DFT results

Within HISS, a regular Si-Si bond with added OH near the interface of SiO2 on Si0.75Ge0.25(001) strained to Si (1.6 Å into the Si0.75Ge0.25 from interface 1) (remark: one site in one model; shallow levels aren't counted; a lower structure may be missing; its depth differs with its charge) is found to have a stable charge with the Fermi level at the VBM of Si0.75Ge0.25 of 1 e and a stable charge with the Fermi level at the CBM of Si0.75Ge0.25 of -1 e.